Computed values

orthorhombic Ga2Pt2Ca3 (space group Pbcm) by r²SCAN (remark: metallic, and in good metals electrons carry most of the heat) → bulk over shear modulus 2.10, longitudinal sound speed 4.01 km/s, transverse sound speed 2.16 km/s, mean sound speed 2.41 km/s, Debye temperature 255 K, minimum lattice thermal conductivity 0.58 W/(m K)
orthorhombic Bi5SnCa2 (space group Cmmm) by r2SCAN+rVV10 (remark: metallic, and in good metals electrons carry most of the heat) → bulk over shear modulus 5.65, longitudinal sound speed 2.68 km/s, transverse sound speed 1.02 km/s, mean sound speed 1.15 km/s, Debye temperature 111 K, minimum lattice thermal conductivity 0.27 W/(m K)
C6H16N2O6P2Pb (space group C2/c) by r2SCAN+rVV10 → bulk over shear modulus 2.56, longitudinal sound speed 3.75 km/s, transverse sound speed 1.90 km/s, mean sound speed 2.13 km/s, Debye temperature 304 K, minimum lattice thermal conductivity 0.97 W/(m K)
triclinic C12H24N2O6S2V (space group P1) by r2SCAN+rVV10 → bulk over shear modulus 2.26, longitudinal sound speed 3.77 km/s, transverse sound speed 1.99 km/s, mean sound speed 2.23 km/s, Debye temperature 321 K, minimum lattice thermal conductivity 1.0 W/(m K)
orthorhombic RuHf8Te6 (space group Pmmn) by r²SCAN (remark: metallic, and in good metals electrons carry most of the heat) → bulk over shear modulus 1.68, longitudinal sound speed 3.41 km/s, transverse sound speed 1.97 km/s, mean sound speed 2.18 km/s, Debye temperature 221 K, minimum lattice thermal conductivity 0.47 W/(m K)
monoclinic VTi2Te4 (space group Cm) by r²SCAN → bulk over shear modulus 1.58, longitudinal sound speed 3.88 km/s, transverse sound speed 2.27 km/s, mean sound speed 2.52 km/s, Debye temperature 256 K, minimum lattice thermal conductivity 0.55 W/(m K)
TlLu(CO3)2 (space group C2/c) by r²SCAN → bulk over shear modulus 2.06, longitudinal sound speed 3.70 km/s, transverse sound speed 2.01 km/s, mean sound speed 2.24 km/s, Debye temperature 277 K, minimum lattice thermal conductivity 0.74 W/(m K)
monoclinic RhNiTe4 (space group P2/m) by r2SCAN+rVV10 (remark: metallic, and in good metals electrons carry most of the heat) → bulk over shear modulus 2.07, longitudinal sound speed 3.42 km/s, transverse sound speed 1.85 km/s, mean sound speed 2.07 km/s, Debye temperature 215 K, minimum lattice thermal conductivity 0.48 W/(m K)
Co4Ga3Al (space group P4/mmm) by r²SCAN (remark: metallic, and in good metals electrons carry most of the heat) → bulk over shear modulus 1.87, longitudinal sound speed 6.13 km/s, transverse sound speed 3.43 km/s, mean sound speed 3.82 km/s, Debye temperature 503 K, minimum lattice thermal conductivity 1.4 W/(m K)
HfNiRhSn (space group F-43m) by r²SCAN (remark: metallic, and in good metals electrons carry most of the heat) → bulk over shear modulus 4.76, longitudinal sound speed 4.41 km/s, transverse sound speed 1.79 km/s, mean sound speed 2.02 km/s, Debye temperature 239 K, minimum lattice thermal conductivity 0.70 W/(m K)
tetragonal PbRb (space group I4_1/acd) by r²SCAN → bulk over shear modulus 1.67, longitudinal sound speed 1.95 km/s, transverse sound speed 1.13 km/s, mean sound speed 1.25 km/s, Debye temperature 105 K, minimum lattice thermal conductivity 0.19 W/(m K)
TaSbSe4 (space group C2/m) by r2SCAN+rVV10 (remark: metallic, and in good metals electrons carry most of the heat) → bulk over shear modulus 1.42, longitudinal sound speed 3.11 km/s, transverse sound speed 1.87 km/s, mean sound speed 2.07 km/s, Debye temperature 209 K, minimum lattice thermal conductivity 0.44 W/(m K)
tetragonal Sn2PtFeTa2 (space group I-42d) by r²SCAN → bulk over shear modulus 2.23, longitudinal sound speed 4.81 km/s, transverse sound speed 2.55 km/s, mean sound speed 2.85 km/s, Debye temperature 319 K, minimum lattice thermal conductivity 0.78 W/(m K)
SrAsF5 (space group Pbcm) by r²SCAN → bulk over shear modulus 1.92, longitudinal sound speed 4.10 km/s, transverse sound speed 2.27 km/s, mean sound speed 2.53 km/s, Debye temperature 307 K, minimum lattice thermal conductivity 0.80 W/(m K)
rhombohedral Cr8MgCu3Se16 (space group R3m) by r²SCAN (remark: metallic, and in good metals electrons carry most of the heat) → bulk over shear modulus 2.86, longitudinal sound speed 4.54 km/s, transverse sound speed 2.22 km/s, mean sound speed 2.49 km/s, Debye temperature 271 K, minimum lattice thermal conductivity 0.67 W/(m K)
hexagonal Ni3Y2Si (space group P6_3/mmc) by r²SCAN (remark: metallic, and in good metals electrons carry most of the heat) → bulk over shear modulus 1.92, longitudinal sound speed 5.60 km/s, transverse sound speed 3.10 km/s, mean sound speed 3.46 km/s, Debye temperature 413 K, minimum lattice thermal conductivity 1.1 W/(m K)
hexagonal Cu4Zr3P2 (space group P-62m) by r²SCAN (remark: metallic, and in good metals electrons carry most of the heat) → bulk over shear modulus 1.92, longitudinal sound speed 6.08 km/s, transverse sound speed 3.37 km/s, mean sound speed 3.75 km/s, Debye temperature 454 K, minimum lattice thermal conductivity 1.2 W/(m K)
chalcomenite (CuSeO3·2H2O) by r²SCAN → bulk over shear modulus 2.72, longitudinal sound speed 4.63 km/s, transverse sound speed 2.30 km/s, mean sound speed 2.58 km/s, Debye temperature 355 K, minimum lattice thermal conductivity 1.1 W/(m K)
monoclinic K2C6O4Br2·2H2O (space group P2_1/c) by r2SCAN+rVV10 → bulk over shear modulus 2.03, longitudinal sound speed 3.88 km/s, transverse sound speed 2.12 km/s, mean sound speed 2.36 km/s, Debye temperature 300 K, minimum lattice thermal conductivity 0.82 W/(m K)
hexagonal InZr4C2Te (space group P-6m2) by r²SCAN (remark: metallic, and in good metals electrons carry most of the heat) → bulk over shear modulus 1.44, longitudinal sound speed 5.95 km/s, transverse sound speed 3.57 km/s, mean sound speed 3.95 km/s, Debye temperature 446 K, minimum lattice thermal conductivity 1.0 W/(m K)
cubic Ga6MnLa2 (space group Fm-3m) by r²SCAN (remark: metallic, and in good metals electrons carry most of the heat) → bulk over shear modulus 1.57, longitudinal sound speed 4.38 km/s, transverse sound speed 2.57 km/s, mean sound speed 2.85 km/s, Debye temperature 310 K, minimum lattice thermal conductivity 0.71 W/(m K)
Y2MgAu4Si3 (space group P-4m2) by r²SCAN (remark: metallic, and in good metals electrons carry most of the heat) → bulk over shear modulus 2.44, longitudinal sound speed 4.33 km/s, transverse sound speed 2.23 km/s, mean sound speed 2.50 km/s, Debye temperature 279 K, minimum lattice thermal conductivity 0.69 W/(m K)
tetragonal Ga3Ru4Mn (space group I4/mmm) by r²SCAN (remark: metallic, and in good metals electrons carry most of the heat) → bulk over shear modulus 1.95, longitudinal sound speed 6.04 km/s, transverse sound speed 3.33 km/s, mean sound speed 3.72 km/s, Debye temperature 466 K, minimum lattice thermal conductivity 1.3 W/(m K)
tetragonal RhLaGe2Si (space group I4mm) by r²SCAN (remark: metallic, and in good metals electrons carry most of the heat) → bulk over shear modulus 1.95, longitudinal sound speed 5.08 km/s, transverse sound speed 2.80 km/s, mean sound speed 3.12 km/s, Debye temperature 347 K, minimum lattice thermal conductivity 0.83 W/(m K)